DFT results

Q: What does r²SCAN give for an In atom (bonded to 4 O; 3.60 Å from the defect) at an O vacancy holding two H (charge 0; as two H on metals; the missing O was bonded to 2 Ga and 1 Zn; nearest metals Zn at 1.8 Å, Ga at 2.0 Å, Ga at 2.2 Å, In at 3.6 Å and Zn at 3.7 Å) in a-InGaZnO₄ obtained at a quenching rate of 270 K ps⁻¹ (remark: not checked against measurements; a learned potential made the glass; includes a lasting rearrangement of the glass; with the core hole its sign may differ)?
A: The initial-state In 1s binding-energy shift (relative to its element's mean in the defect-free film) is 0.22 eV and the initial-state In 1s binding-energy shift (relative to the same atom without the defect) is -0.17 eV.

Task: estimate the r²SCAN result for an In atom (bonded to 6 O; 3.07 Å from the defect) at interstitial H (charge -1; as a hydroxyl; nearest metals Zn at 2.4 Å, Zn at 2.5 Å, Ga at 2.5 Å, Zn at 2.8 Å and In at 3.1 Å) in amorphous indium gallium zinc oxide with an atomic ratio of In:Ga:Zn = 1:3:2 (remark: not checked against measurements; a learned potential made the glass; metals trap two of the electrons, and in HSE06 such forms are almost never as stable as charge +1; includes a lasting rearrangement of the glass; without the cell's charged background, about 0.2 eV higher per unit of positive charge; with the core hole its sign may differ).
Answer: initial-state In 1s binding-energy shift (relative to its element's mean in the defect-free film) -0.02 eV and initial-state In 1s binding-energy shift (relative to the same atom without the defect) -0.16 eV

Q: What does r²SCAN give for an In atom (bonded to 6 O; 3.90 Å from the defect) at an O vacancy holding one H (charge -1; as H on metal; the missing O was bonded to 3 In and 1 Ga; nearest metals In at 1.8 Å, In at 2.4 Å, Ga at 2.6 Å, In at 3.5 Å and In at 3.6 Å) in amorphous In-Ga-Zn oxide (In:Ga:Zn = 2:1:1) (remark: not checked against measurements; a learned potential made the glass; it may ionize in a larger cell; metals trap two of the electrons, and in HSE06 such forms are almost never as stable as charge +1; includes a lasting rearrangement of the glass; without the cell's charged background, about 0.2 eV higher per unit of positive charge; with the core hole its sign may differ)?
A: The initial-state In 1s binding-energy shift (relative to its element's mean in the defect-free film) is 0.06 eV and the initial-state In 1s binding-energy shift (relative to the same atom without the defect) is -0.07 eV.

Q: What does r²SCAN give for an In atom (bonded to 5 O; to 6 O without the defect; 3.88 Å from the defect) at interstitial H (charge -1; as H on metal; nearest metals Ga at 1.7 Å, In at 2.0 Å, In at 2.7 Å, Ga at 3.0 Å and In at 3.6 Å) in amorphous In-Ga-O with In:Ga = 1:1 (remark: not checked against measurements; a learned potential made the glass; usually not the lowest form at this charge; without the cell's charged background, about 0.2 eV higher per unit of positive charge; with the core hole its sign may differ)?
A: The initial-state In 1s binding-energy shift (relative to its element's mean in the defect-free film) is -0.07 eV and the initial-state In 1s binding-energy shift (relative to the same atom without the defect) is 0.10 eV.

Task: estimate the r²SCAN result for an In atom (with a share of the trapped electrons; neighbours O at 2.05, 2.27, 2.29 and 2.58 Å; nearest metal Zn at 2.59 Å; 4.78 Å from the defect) at an O vacancy holding one H (charge -1; as H on metal; the missing O was bonded to 2 In and 2 Zn; nearest metals Zn at 1.9 Å, In at 1.9 Å, Zn at 2.3 Å, In at 2.6 Å and Zn at 3.7 Å) in amorphous indium gallium zinc oxide with an atomic ratio of In:Ga:Zn = 2:1:3 (remark: not checked against measurements; a learned potential made the glass; it may ionize in a larger cell; metals trap two of the electrons, and in HSE06 such forms are almost never as stable as charge +1; without the cell's charged background, about 0.2 eV higher per unit of positive charge; with the core hole its sign may differ).
Answer: initial-state In 1s binding-energy shift (relative to its element's mean in the defect-free film) 0.16 eV and initial-state In 1s binding-energy shift (relative to the same atom without the defect) 0.26 eV

Task: estimate the r²SCAN result for an In atom (bonded to 6 O; 3.44 Å from the defect) at an O vacancy holding one H (charge +1; as H on metal; the missing O was bonded to 3 In and 1 Zn; nearest metals Zn at 1.7 Å, In at 2.2 Å, In at 2.5 Å, In at 2.6 Å and In at 3.4 Å) in amorphous In-Ga-Zn oxide (In:Ga:Zn = 3:1:2) (remark: not checked against measurements; a learned potential made the glass; includes a lasting rearrangement of the glass; without the cell's charged background, about 0.2 eV higher per unit of positive charge; with the core hole its sign may differ).
Answer: initial-state In 1s binding-energy shift (relative to its element's mean in the defect-free film) -0.18 eV and initial-state In 1s binding-energy shift (relative to the same atom without the defect) -0.06 eV

Q: What does r²SCAN give for an In atom (bonded to 5 O; to 6 O without the defect; 2.24 Å from the defect) at an O vacancy holding one H (charge -1; as H on metal; the missing O was bonded to 3 In and 1 Zn; nearest metals Zn at 1.8 Å, In at 1.8 Å, In at 2.2 Å, Zn at 2.9 Å and In at 3.2 Å) in amorphous In-Zn-O with In:Zn = 2:1 (remark: not checked against measurements; a learned potential made the glass; it may ionize in a larger cell; metals trap two of the electrons, and in HSE06 such forms are almost never as stable as charge +1; without the cell's charged background, about 0.2 eV higher per unit of positive charge; with the core hole its sign may differ)?
A: The initial-state In 1s binding-energy shift (relative to its element's mean in the defect-free film) is -0.03 eV and the initial-state In 1s binding-energy shift (relative to the same atom without the defect) is 0.15 eV.

Q: What does r²SCAN give for an In atom (bonded to 4 O; to 5 O without the defect; 2.36 Å from the defect) at an O vacancy holding one H (charge +1; as H on metal; the missing O was bonded to 4 In; nearest metals In at 2.2 Å, In at 2.2 Å, In at 2.4 Å, In at 2.6 Å and In at 3.6 Å) in amorphous In2O3 (remark: not checked against measurements; a learned potential made the glass; includes a lasting rearrangement of the glass; without the cell's charged background, about 0.2 eV higher per unit of positive charge; with the core hole its sign may differ)?
A: The initial-state In 1s binding-energy shift (relative to its element's mean in the defect-free film) is 0.17 eV and the initial-state In 1s binding-energy shift (relative to the same atom without the defect) is 0.38 eV.